Calculations on trigonal AlMnCrC (P-3m1) with r2SCAN yield a total magnetic moment per atom of 0.65 μB/atom. With r2SCAN, we obtain for monoclinic VNaS$_{2}$F$_{2}$ (P2$_{1}$/m) a total magnetic moment per atom of 0.00 μB/atom. With r2SCAN, we obtain for Zr4IrAu (F-43m) a total magnetic moment per atom of 0.09 μB/atom. With r2SCAN, we obtain for cubic Mn$_{5}$ZnS$_{8}$ (F-43m) a total magnetic moment per atom of 0.79 μB/atom. With r2SCAN, we obtain for monoclinic NbCr$_{3}$Ag$_{2}$S$_{8}$ (P2/m) a total magnetic moment per atom of 0.00 μB/atom. With r2SCAN, we obtain for tetragonal In$_{3}$NiY$_{4}$ (P4/mmm) a total magnetic moment per atom of 0.00 μB/atom. Calculations on trigonal PuTlRbF$_{6}$ (P-31c) with r2SCAN yield a total magnetic moment per atom of 0.44 μB/atom. Calculations on monoclinic PaCe$_{2}$Tl$_{2}$S$_{6}$ (C2/m) with r2SCAN+rVV10 yield a total magnetic moment per atom of 0.27 μB/atom.